Calculated properties

hexagonal gallium(III) nitride, W interstitial, charge +1, spin 1/2, about Cs symmetry, nucleus: Ga with 4 N at 1.89 to 1.98 Å and 1 W at 2.71 Å, 2.71 Å from the atom with the most spin; hybrid DFT (HSE06); atomic spin population (Voronoi partitioning): 0.018 electrons; s-projected spin magnetization within the atom's PAW sphere: -0.001 electrons; integrated p spin density inside the atomic PAW sphere: -0.003 electrons; d-projected spin magnetization within the atom's PAW sphere: 0.012 electrons
bare W-terminated WC(0001), etch step CF4(g) → CF3 (on 3 W) + F (on 1 W) (CF4 breaking its C-F bond), lateral cell area of 0.88 nm²; r²SCAN+rVV10; fluorine-carbon distance in the transition-state geometry, for the bond that breaks: 2.02 Å; lower bound on the imaginary frequency of the transition state: 306 cm⁻¹
cubic yttrium(III) oxide (Ia-3), vacancy-Ge pair (V_Y–Ge_Y), charge -1, spin 1/2, on the Y site with 6 O at a mean 2.28 Å and the Y site with 6 O at a mean 2.28 Å, about C1 symmetry, nucleus: Y with 6 O at 2.20 to 2.49 Å, 2.21 Å from the atom with the most spin; r²SCAN on HSE06 geometries (remark: this charge is never the stable one; the isotropic part lacks core polarization); isotropic hyperfine constant a of yttrium-89: 8.90 MHz; anisotropic ⁸⁹Y hyperfine parameter b (A∥ = a + 2b): -0.12 MHz
CH2CHCH* dissociation to CHCHCH* + H* at the (100) surface of rhodium; harmonic transition-state theory on RPBE//rev-vdW-DF2; decadic logarithm of the forward rate coefficient in s⁻¹ at 200 °C: 10.7; decadic logarithm of the forward rate coefficient in s⁻¹ at 300 °C: 11.1; decadic logarithm of the forward rate coefficient in s⁻¹ at 400 °C: 11.4; log10(k_rev/s⁻¹) at 300 °C, per site at unit coverages: 8.4
o-hafnium dioxide (Pca21), H-La pair (H_i–La_Hf), charge -2, C1 symmetry, local vibrational mode: the 3rd highest of 3; HSE06 at r²SCAN's lattice; harmonic wavenumber ν̃: 1164 cm⁻¹
Al7BN8 (Cm), Zn interstitial, chemically ordered alloy; DFT (r2SCAN) (remark: this charge state isn't settled); d_min(Zn–B), q = -1: 1.91 Å; d_min(Zn–B), q = -2: 1.89 Å
Ru_i in amorphous WO3, charge +2, Fermi level at the gap centre, ⟨lowest-energy site⟩ averaged over the simulation cells; DFT (r2SCAN) (remark: not checked against measurements; a learned potential made the glass; the glass settled further in some cells); insertion energy relative to bulk Ru: -0.99 eV; E_sol (ref. free Ru atom): -7.26 eV
fluorinated ZnO(10-10) surface of wurtzite, 11.9 F per nm², surface O atom (bonded to Zn, and to Mo of the adsorbate; 0.9 Å above the adsorbate-free surface's top heavy atom) beside intact adsorbed MoF6, θ = 0.75 nm⁻²; r²SCAN ΔSCF on r²SCAN+rVV10 geometries (remark: its lab check passed, but had no case like this; the surface is metastable, as it has a lower form; partly dissociated, with a bond stretched by over 18%; at best metastable, as a reacted form is lower; a bond of the surface opens); O 1s initial-state shift vs. the substrate line: 1.19 eV
stibnite antimony(III) sulfide, H at the S position, substitutional on Wyckoff letter c (multiplicity 4), antimony coordination number 3, mean neighbour distance 2.75 Å; r²SCAN+rVV10 with HSE06 band edges (remark: such peaks were too low in GaN; this method missed its lab check on levels); vertical emission energy for radiative hole capture by the -1 state: 0.49 eV
hydroxyl-terminated α-Al2O3(0001) (15.3 μ-OH/nm²), band of the Al-O stretch of OH bonded to two Al (5 modes per cell) at the reacting site before the step O-H* + O-HfCl3* → (O)2HfCl2* + HCl (earlier: HfCl4 binds at O-H and loses Cl as HCl), lateral cell size 1.4 nm²; rev-vdW-DF2 (remark: not checked against measurements; less sure, as it couples to atoms that were held); integrated IR absorption intensity per cell, polarised along the surface normal: 19 km/mol
α-cristobalite SiO2(101) slab with single (Q3) silanols at a coverage of 4.9 nm⁻², C atom (in C2H6O2Si; bonded to 3 H and O; one of 2 alike) of the adsorbed product of the step O-Si(nPr)(OMe)2* + H → O-Si(OMe)2* + C3H8 (earlier: Si(nPr)(OMe)3 binds at O-H and loses OMe as MeOH), θ = 0.61 nm⁻²; PBEsol ΔSCF on r²SCAN+rVV10 geometries (remark: not checked against measurements; the product may have lower forms); core-level C 1s binding-energy shift (relative to C bonded to 3 H and O in gaseous Si(nPr)(OMe)3, a mean over 3 such atoms): 0.20 eV
zinc-blende gallium(III) phosphide, B interstitial, each chemical potential set to the energy per atom of the pure element; hybrid DFT (HSE06) (remark: a lower state may be missing; not checked against measurements); ΔHf (EF = E_VBM + Eg/2): 4.20 eV; favoured charge state with the Fermi energy at the middle of the band gap: 1 e; charge-state +3 formation energy (EF at the VB maximum): 2.94 eV; charge-state +1 formation energy (EF at the VB maximum): 3.07 eV; charge-state -1 formation energy (EF at the VB maximum): 5.99 eV
amorphous InGaZnO4, reaction In-O + HF → In-F + H-O of one molecule with one In-O bond, at one 2.13 Å bond picked as typical, with the attacked In bonded to 6 O, and the leaving O to 1 Ga and 2 In at angles of 98° and 136° to the bond; PBE0-D3(BJ) on r²SCAN+rVV10 geometries (remark: a learned potential made the glass); computed supercell bandgap at the Γ point prior to insertion of the molecule: 3.24 eV
Be at the bcc Mo Σ5 (310)[001] symmetric tilt GB, solute swapped for a Mo atom 2.1 Å from the plane of the boundary, one per 0.78 nm² of boundary area; DFT (r2SCAN) (remark: this method missed its lab check); segregation energy relative to a substitutional site in bulk Mo (negative = favorable segregation): -0.14 eV
SiHCl2 adsorbed on the Ru/Si-terminated (110) facet of RuSi with CsCl-type structure at an Cl precoverage of 7.2 per nm², simulation cell of 0.97 nm² in the surface plane; rev-vdW-DF2 (remark: the layer rearranges into a higher form than its reference, and a lower one may exist; an adsorbed state may be short-lived); net charge of the adsorbed species by Bader analysis: 0.06 e; adsorbate-induced work function change: 0.11 eV; top harmonic vibrational frequency of the adsorbed species: 1526 cm⁻¹
ordered Ga0.25Al0.75P (P-43m), Sb at the P position, chemically ordered alloy; DFT (r2SCAN); Q_Bader(Sb), q = 0: -1.56 e